Calculated properties

thermal ALD of TiSi on Si-terminated TiSi(210) (axes b < c < a) from Ti(N(CH3)2)3Cp, then SiH3Cl, doses: 10 Pa for 2 s then 100 Pa for 10 s, with 5 s purges
functional: a mean-field microkinetic model on optB88-vdW//rev-vdW-DF2 (worse than guessing on published processes)
remark: this model missed its lab check; the model has no sink for the precursor's carbon, so any that stays limits growth; no growth of TiSi, with solid SiC favoured; that may be false, as this functional puts deposition too far uphill
net Si atom uptake per ALD cycle at 400 °C: 0.00 atoms/nm²
net Ti atom uptake per ALD cycle at 400 °C: 0.00 atoms/nm²

thermal ALD of TiSi₂ with TiF₄ precursor followed by SiH₄ co-reactant on TiSi₂(021) (C49 phase, Si termination, a < c < b), doses: 10 Pa for 2 s then 100 Pa for 10 s, with 5 s purges
functional: a mean-field microkinetic model on RPBE//rev-vdW-DF2 (worse than guessing on published processes)
remark: this model missed its lab check; some by-products' volatility is assumed; no growth of TiSi2; that may be false, as this functional puts deposition too far uphill
net Si atom uptake per ALD cycle at 400 °C: 0.00 atoms/nm²
net Ti atom uptake per ALD cycle at 400 °C: 0.00 atoms/nm²

plasma-free ALD of ZrSi₂ on the Si-terminated (021) face of ZrSi₂ (axes ordered c < a < b) with sequential ZrBr₄, SiH₄ and H₂ pulses, doses: 10 Pa for 2 s then 100 Pa for 10 s then 100 Pa for 10 s, with 5 s purges
functional: a mean-field microkinetic model on optB88-vdW//rev-vdW-DF2 (worse than guessing on published processes)
remark: this model missed its lab check; some by-products' volatility is assumed; no growth of ZrSi2; that may be false, as this functional puts deposition too far uphill; not yet steady
net Si atom uptake per ALD cycle at 200 °C: 0.0067 atoms/nm²
net Zr atom uptake per ALD cycle at 200 °C: 0.00 atoms/nm²